With HSE06-D3(BJ)//r2SCAN+rVV10 with a ωB97M-V cluster correction, we obtain for the etch step (*Si)SiCl3 + H(g) → *Si• + SiHCl3(g) (H• breaking the last Si-Si back bond; once the site has reacted with 2 Cl2) on Si0.5Ge0.5(100)-(2×1), with one Cl on each dimer atom (1.22 nm² cell) (remark: not checked against measurements; includes the strain of a crowded layer; one random arrangement of the alloy) an adsorption energy before reaction (negative if bound) of 0.01 eV.
Calculations on the reaction NH2* + HCOOH → O2CH* + NH3 (surface group's replacement) on β-Si3N4(10-10) with 4.5 NH2 and 4.5 NH per nm² (1.32 nm² cell) with RPBE//r2SCAN+rVV10 (remark: not checked against measurements) yield an adsorption energy before reaction (negative if bound) of -0.28 eV, a reaction energy (from the separated reactants to the separated products) of -0.28 eV, a reaction energy (from the separated reactants to the adsorbed products, before desorption) of -0.32 eV and a desorption energy of the gaseous product of 0.04 eV.
With r2SCAN+rVV10, we obtain for the reaction SiH2Cl2(g) → SiHCl2* + H* (dissociative adsorption; SiHCl2 goes to the Si atom and H to the C atom) at an atom of a step's edge and the lower terrace's nearest (bare Si and bare C) on otherwise H-passivated 4H-SiC(000-1) surface with bilayer-high steps (periodic surface cell, 2.62 nm²) (remark: not checked against measurements) an adsorption energy before reaction (negative if bound) of -0.41 eV and a reaction energy (from the separated reactants to the product) of -3.53 eV.
With HSE06-D3(BJ)//r2SCAN+rVV10, we obtain for the etch step F2(g) → F (on a further Si) + F (on its neighbour Si and a further Si), with the surface's Si-Si parted (the first reaction of F2 near the Si-Si back bond of (*Si)2SiF2; once the site has reacted with 1 F2) on F-terminated Si(111) with one F per top-layer Si atom (1.15 nm^2 surface supercell) (remark: not checked against measurements; an adsorbed atom starts beneath the surface) an adsorption energy before reaction (negative if bound) of -0.04 eV and a reaction energy (from the separated reactants to the product) of -5.33 eV.
With RPBE//r2SCAN+rVV10, we obtain for the etch step *HfF2 + HF(g) → *HfF2-F + H (on 1 O) (HF splitting its H-F bond; once the site has reacted with 2 HF) on bare m-HfO2(001) surface (1.06 nm^2 surface supercell) (remark: not checked against measurements; the surface is metastable, as it has a lower form) an adsorption energy before reaction (negative if bound) of -0.06 eV.
With HSE06-D3(BJ)//r2SCAN+rVV10 with a CCSD(T) cluster correction, we obtain for the etch step (*O)SiF3 + COF2(g) → *OCOF + SiF4(g) (COF2 breaking the last Si-O back bond; once the site has reacted with 1 HF) on amorphous SiO2 surface with 4.1 fluorine atoms per square nanometer (initial coordination shell of the reacting Si: 3 F at 1.56, 1.57 and 1.57 Å plus 1 O at 1.61 Å, scissile bond 1.61 Å, supercell area 1.45 nm²) (remark: not checked against measurements; one patch of a glass that a learned potential made; one site of one small amorphous model; the surface is metastable, as it has a lower form) an adsorption energy before reaction (negative if bound) of -0.20 eV, a reaction energy (from the separated reactants to the separated products) of -0.30 eV, a reaction energy (from the separated reactants to the adsorbed products, before desorption) of -0.70 eV and a desorption energy of the gaseous product of 0.41 eV.
Calculations on the ligand transfer O* + SF4 → O-SF3* + F*, which hands F to a top In atom (originally bonded to 5 O) on bare bixbyite In2O3(111) (1.78 nm² cell) with HSE06-D3(BJ)//r2SCAN+rVV10 (remark: not checked against measurements) yield an adsorption energy before reaction (negative if bound) of -0.83 eV.
Calculations on the reaction H(g) + CH3* → CH2* + H2(g) (abstraction by a radical) at a surface C atom on otherwise H-covered diamond(001)-2×1 (adjacent C-H group, surface supercell of 1.01 nm²) with HSE06-D3(BJ)//r2SCAN+rVV10 (remark: not checked against measurements) yield an adsorption energy before reaction (negative if bound) of 0.00 eV, a reaction energy (from the separated reactants to the separated products) of -0.13 eV, a reaction energy (from the separated reactants to the adsorbed products, before desorption) of -0.19 eV and a desorption energy of the gaseous product of 0.06 eV.
With rev-vdW-DF2//r2SCAN+rVV10, we obtain for the ligand transfer F* + AlCl(CH3)2 → Cl* + AlF(CH3)2, which hands Cl to a top Zr atom (originally bonded to 6 F) on β-ZrF4(100) (1.54 nm² cell) (remark: not checked against measurements) an adsorption energy before reaction (negative if bound) of -1.40 eV, a reaction energy (from the separated reactants to the separated products) of 0.04 eV, a reaction energy (from the separated reactants to the adsorbed products, before desorption) of -1.36 eV and a desorption energy of the gaseous product of 1.39 eV.
With HSE06-D3(BJ)//r2SCAN+rVV10, we obtain for the etch step CF4(g) → CF3 (on 1 Ge) + F (on 1 Ge) (CF4 breaking its C-F bond) on bare Ge(100) with tilted surface dimers in a p(2×2) arrangement (1.28 nm^2 surface supercell) (remark: not checked against measurements) an adsorption energy before reaction (negative if bound) of -0.16 eV and a reaction energy (from the separated reactants to the product) of -1.24 eV.
Calculations on the reaction O-H* + SiMe3(OMe) → O-SiMe3* + MeOH (first ligand exchange) on hydroxylated α-Al2O3(0001), with 15.3 bridging OH per nm² (1.37 nm² cell) with rev-vdW-DF2//r2SCAN+rVV10 (remark: not checked against measurements) yield an adsorption energy before reaction (negative if bound) of -0.65 eV, a reaction energy (from the separated reactants to the separated products) of 1.50 eV, a reaction energy (from the separated reactants to the separated products, at the best site found) of 0.02 eV, a reaction energy (from the separated reactants to the adsorbed products, before desorption) of 0.84 eV and a desorption energy of the gaseous product of 0.66 eV.
With rev-vdW-DF2//r2SCAN+rVV10, we obtain for the ligand transfer F* + Hacac → acac* + HF, which hands acac to a top In atom (originally bonded to 6 F) on (01-12) InF3 surface (1.17 nm^2 surface supercell) (remark: not checked against measurements) an adsorption energy before reaction (negative if bound) of -0.93 eV, a reaction energy (from the separated reactants to the adsorbed products, before desorption) of -0.59 eV and a reaction energy (from the separated reactants to the separated products, in the surface's lowest form found) of -0.32 eV.
Calculations on the reaction N-AlMe2* + H → N-AlMe(CH2)* + H2 (hydrogen abstraction by a radical; following N-H* + AlMe3 → N-AlMe2* + CH4; the grafted Al is bonded to one N and one NH2 of the surface) on AlN(10-10) surface with one NH2 bonded to each topmost Al atom and one H to each topmost N atom (slab area 0.93 nm² per cell) with rev-vdW-DF2//r2SCAN+rVV10 (remark: not checked against measurements; no other adsorption site was searched) yield an adsorption energy before reaction (negative if bound) of -0.07 eV.
Calculations on the reaction Mg(C5H5)2(g) → MgC5H5* + C5H5* (dissociative adsorption; MgC5H5 goes to the In atom and C5H5 to the P atom) at two top atoms that surface each other across a trough (bare In and bare P) on clean InP(110) (1.47 nm² cell) with ωB97M-V//r2SCAN+rVV10 (remark: not checked against measurements) yield an adsorption energy before reaction (negative if bound) of -1.16 eV and a reaction energy (from the separated reactants to the product) of 0.32 eV.
With rev-vdW-DF2//r2SCAN+rVV10, we obtain for the reaction Ta(NMe2)5 → Ta(NMe2)4* + NMe2* (dissociative adsorption) on bare amorphous InGaZnO4 (periodic surface cell, 1.16 nm²) (remark: not checked against measurements; one patch of a glass that a learned potential made) an adsorption energy before reaction (negative if bound) of -2.43 eV.
Calculations on the reaction Hf(NEtMe)4 → Hf(NEtMe)3* + NEtMe* (dissociative adsorption) on clean wurtzite ZnO(10-10) surface (periodic surface cell, 1.34 nm²) with r2SCAN+rVV10 (remark: not checked against measurements) yield an adsorption energy before reaction (negative if bound) of -3.93 eV and a reaction energy (from the separated reactants to the product, at the best site found) of -4.38 eV.